DFT results

K2Fe2NpO6 (Cm) was studied in r2SCAN+U shifted to the HSE06 gap, where its calculated E_onset − Eg equals 0.03 eV, its lowest photon energy with direct absorption coefficient α_dir ≥ 10 μm⁻¹ equals 2.28 eV, its linear absorption coefficient (direct transitions, 589 nm) equals 3.2 per μm and its ideal PCE at 0.5 μm absorber thickness (direct transitions only) equals 20.2 %. Within DFT (r2SCAN), α-KrF2 (I4/mmm) is found to have a r2SCAN Eg w/o SOC of 3.46 eV. Within r2SCAN+rVV10, C23H14Br2O (P-1) is found to have a hole mass mh at 10 degrees from [011] of 8.4 m_0, a hole effective mass at 21° from the normal to the bc plane of 10 m_0 and a hole mass mh at 20 degrees from [01−1] of 48 m_0. Within DFT (r2SCAN), Ca2RhPtN (P4/mmm) is found to have an ε1 at 633 nm of -10 and an ε″(633 nm) of 15. Within DFT (r2SCAN), KSr2AtO6 (R-3) is found to have an electron effective mass mn* (density of states) of 0.81 m_0, a CB effective density of states at 300 K of 1.8e+19 per cm³, an energy offset of the second conduction band from the first of 3.69 eV, a hole eff. mass of 3.7 m_0, a density-of-states mass md* for holes of 7.2 m_0 and a Nv at 300 K of 4.8e+20 per cm³. Y3Zn (P4/mmm) was studied in DFT (r2SCAN), where its formation energy per atom equals -0.15 eV/atom. Within DFT (r2SCAN), Ca2LaAg3 (P4/mmm) is found to have an interband imaginary permittivity ε″ at 3 eV of 5.4 and an interband imaginary permittivity ε″ at 5 eV of 4.1. MnCr3O8 (Cmc21) was studied in r2SCAN+U, where its net magnetic moment μ equals 0.75 μB/atom. RaAgF6 (R-3m) was studied in DFT (r2SCAN), where its unscreened plasma energy of the conduction electrons equals 1.33 eV, its unscreened plasma energy (minimum over polarisation directions) equals 1.15 eV, its energy of the lowest plasmon mode equals 0.91 eV, its transparency bandwidth above the plasmon resonance equals 1.26 eV, its solar absorptance of an opaque sample equals 84 % and its daylight transmittance of a 10 nm film equals 84 %. Within DFT (r2SCAN), Zr3Pd7Si4 (C2/m) is found to have an unscreened plasma energy of the conduction electrons of 2.47 eV, an unscreened plasma energy (minimum over polarisation directions) of 2.26 eV, an energy of the lowest plasmon mode of 16.40 eV, a solar absorptance of an opaque sample of 44 %, a daylight transmittance of a 10 nm film of 22 % and a hyperbolic bandwidth of 0.00 eV. Within DFT (r2SCAN), Ca2Ni3Ge5 (Ibam) is found to have a R at λ = 450 nm of 44 %, a R at λ = 550 nm of 48 %, a R at λ = 633 nm of 53 % and a R at λ = 650 nm of 54 %. Rb3La3NpS8 (R-3m) was studied in r2SCAN+rVV10 shifted to the HSE06 gap, where its lowest photon energy with direct absorption coefficient α_dir ≥ 1 μm⁻¹ equals 3.40 eV, its calculated E_onset − Eg equals 0.47 eV, its lowest photon energy with direct absorption coefficient α_dir ≥ 10 μm⁻¹ equals 4.20 eV, its linear absorption coefficient (direct transitions, 589 nm) equals 0.00 per μm and its ideal PCE at 0.5 μm absorber thickness (direct transitions only) equals 0.6 %. Within DFT (r2SCAN), Sc2TiInC (P4/mmm) is found to have a C11 of 248 GPa, a C12 of 34.7 GPa, a C13 of 55.0 GPa, a C33 of 274 GPa, a C44 of 94.5 GPa and a C66 of 79.9 GPa. Within DFT (r2SCAN), Ba2Mn3As2O2 (I4/mmm) is found to have a shear modulus μ of 44.4 GPa, a Young's modulus of 108 GPa, a Poisson's ratio of 0.22, a density of 5.82 g/cc, a K of 61.9 GPa and a universal anisotropy index (5G_V/GR + KV/KR − 6) of 0.32. Within r2SCAN+rVV10, chalcopyrite MgSnSb2 is found to have an electron effective mass mn* (density of states) of 0.097 m_0, a CB effective density of states at 300 K of 7.6e+17 per cm³, an energy offset of the second conduction band from the first of 0.55 eV, a hole eff. mass of 0.39 m_0, a density-of-states mass md* for holes of 0.51 m_0 and a Nv at 300 K of 9e+18 per cm³. HfPt2 (Cmcm) was studied in DFT (r2SCAN), where its C44 equals 35.2 GPa, its C55 equals 76.9 GPa and its C66 equals 78.4 GPa.